{"compound": "the aqueous oxidation of the Ge-H bond of Ge(GeH3)F2-H (a cluster model of germanium) by peracetic acid", "system": "3 further explicit waters, etchant at 1 mol/L, multistep oxidation", "method": "LC-ωPBE-D3(BJ)/SMD//B3LYP-D4", "remark": "this method missed its lab check; the change with temperature is unreliable; ωB97M-V's barriers for Ge and SiGe are far above those from measured etch rates", "per-bond log10 TST rate (rate in s⁻¹) for 1 M etchant at T = 80 °C": -10.4}
{"compound": "reaction Ti(N(CH3)2)2Cl2* → Ti(CH3NCH2)(N(CH3)2)Cl2* + H* on Si-terminated C54-TiSi2(111) precovered with 8.8 Cl per nm²", "system": "in-plane cell area 1.36 nm²", "method": "r2SCAN+rVV10//rev-vdW-DF2", "remark": "the same calculation in rev-vdW-DF2 missed its lab check on clean surfaces' barriers; the surface itself rearranges; the layer rearranges into a lower form than its reference; the barrier may be too high, as the path starts above the reactants' lowest state; counts from the reactant's rearranged layer; the top may be too high, as its layer is in a higher form than the reactant's; the search may have missed a lower arrangement of the layer; may include a further rebuilding of the surface", "activation energy from the adsorbed reactant [eV]": 1.75}
{"compound": "HfO₂(1̄11) (monoclinic, clean surface)", "system": "recoil ejection of Hf from the surface, 1.31 nm² cell at 0 K, Hf with 6 Hf-O bonds to the surface lying 0.91 Å below the highest atom, kick at 25° from the outward normal and a random open azimuth", "method": "HSE06 on r2SCAN geometries", "remark": "not checked against measurements", "vertical dissociation energy for removing a neutral hafnium atom at fixed geometry [eV]": 24.69}
{"compound": "O diffusion along the fcc Ir Σ3[11̄0](112) STGB", "method": "DFT (PBEsol)", "remark": "the same calculation in r2SCAN missed its lab check", "barrier to interstitial diffusion of O along [11̄0] [eV]": 1.07, "barrier to interstitial diffusion of O along [111̄] [eV]": 1.89}
{"compound": "α-cristobalite SiO2(101) with 4.9 single silanols per nm²", "system": "band of the symmetric Si-N stretch of N bonded to two C and Si (mixed with the Si-C stretch of CH3 bonded to Si; symmetric N-C stretch of CH3 bonded to N; one mode per cell) at the reacting site after the step O-H* + SiMe2(NMe2)2 → O-SiMe(NMe2)2* + CH4, 1.6 nm² cell", "method": "DFT (PBEsol)", "remark": "such values missed their lab check in r2SCAN+rVV10; the product may have lower forms; less sure, as it couples to atoms that were held", "ν̃_harm [cm-1]": 555}
{"compound": "La-doped ferroelectric orthorhombic HfO₂ (Pca2_1) with 12.5% of the cations substituted, the dopants clustered on neighboring sites and charge-compensating vacancies on 3.12% of the O sites", "system": "shift-across path via Pbcm (O crosses the cation planes), homogeneous reversal, Hf₂₈La₄O₆₂ cell, zero stress", "method": "DFT (PBEsol)", "remark": "not checked against measurements; the polar phase is strongly distorted", "energy barrier for polarization reversal [meV per formula unit]": 221.1, "end-point energy difference of the switching path (final minus initial) at fixed dopant arrangement [meV per formula unit]": 0.1, "Ps along c (ΔP/2) [μC cm⁻²]": 81.3}
{"compound": "a parallel bilayer of GaS sliding from AbbA BccB to AbbA CaaC stacking", "system": "at -4% biaxial strain, sites lettered from the bottom, anions in capitals", "method": "HSE06-D3(BJ) on r2SCAN+rVV10 geometries", "remark": "not checked against measurements", "change in the electrostatic potential rise from the vacuum below to the vacuum above [mV]": 20.5, "switchable 2D polarisation (half the magnitude of the change in vertical dipole per unit area) [pC/m]": 0.091}
{"compound": "2H-MoS2", "space_group": "P63/mmc", "system": "N on S's site, 2H polytype, at the measured lattice, charge -1, C3v symmetry, local vibrational mode: the 3rd highest of 3, mostly of atoms other than the defect's N, in a phonon gap", "method": "HSE06 hybrid DFT", "remark": "its lab check passed, but had no case like this", "ν_harm [cm-1]": 264}
{"compound": "(001) SnF₄", "system": "reaction Sn(dmae)2* + F* + Hdmae(g) → Sn(dmae)3* + HF(g) (dmae = 2-dimethylaminoethoxide) at a top Sn atom (originally bonded to 6 F), surface area of 1.65 nm² per cell", "method": "HSE06-D3(BJ)//r2SCAN+rVV10", "remark": "not checked against measurements; a state may be metastable; crowded by its periodic images", "energy of reaction for ligand uptake [eV]": -0.14}
{"compound": "the aqueous oxidation of the Si-Si bond of SiH(OH)-Si on an edge of a ten-atom cage cut from silicon and capped with H, as on a (100) face (a cluster model of silicon) by H2SO5", "system": "3 further explicit waters, etchant at 1 mol/L, its parts already together, multistep oxidation", "method": "PBE0-D3(BJ)/SMD//B3LYP-D4", "remark": "this method missed its lab check; the change with temperature is unreliable", "lg(k/s⁻¹) per bond from Eyring theory at 80 °C and c(preassociated etchant) = 1 mol/L": -2.3, "lg(k/s⁻¹) per bond from Eyring theory at 130 °C and c(preassociated etchant) = 1 mol/L": -1.8}
{"compound": "4H-silicon carbide", "system": "Sc-Mg pair (ScSi–MgSi), 4H phase, net charge -1, total spin 1, silicon h site and silicon k site, approximate point group C1", "method": "r2SCAN on HSE06 geometries", "remark": "the ground state is unsure", "sum of C atomic spin populations [electrons]": 1.81, "sum of Mg atomic spin populations [electrons]": 0.07, "sum of Sc atomic spin populations [electrons]": 0.08, "sum of Si atomic spin populations [electrons]": 0.04}
{"compound": "Si(110), with one F on each top Si atom", "system": "etch step (*Si)(*SiF)SiF2 + F(g) → (*SiF)SiF3 + *Si• (F• breaking the Si-Si back bond; once the site has reacted with 1 F2), 1.25 nm² cell", "method": "r2SCAN+rVV10", "change in surface-normal dipole per cell with products adsorbed vs. the pre-reaction surface (outward positive) [e Å]": -0.03}